rev-vdW-DF2//r²SCAN+rVV10 gives the etch step (*Si)2GeCl2 + HCl(g) → (*Si)GeCl3 + *SiH (HCl breaking the Ge-Si back bond; once the site has reacted with 1 Cl2) on Si0.5Ge0.5(100)-(2×1) with one Cl per dimer atom (Ge site with initial d(Ge–Cl) = 2.14, 2.24 Å and d(Ge–Si) = 2.37, 2.46 Å, 1.22 nm² supercell) (remark: r2SCAN+rVV10 missed its lab check on barriers; includes the strain of a crowded layer; one random arrangement of the alloy) an intrinsic barrier from the adsorbed state of 1.29 eV, a ΔE_TS (relative to the separated reactants) of 1.12 eV, an activation energy of the reverse reaction of 1.80 eV and an overall activation energy, taken as the largest climb from any state to a later one of 1.29 eV. HSE06-D3(BJ)//r²SCAN+rVV10 gives the reaction Cl* + H* → HCl(g) (recombinative desorption) at the two atoms of one dimer (Si-Cl and Si-H) on otherwise adsorbate-free Si(001)-(2×1) (2.36 nm² supercell) (remark: r2SCAN+rVV10 missed its lab check on barriers; no saddle was found) a barrier height of 2.85 eV.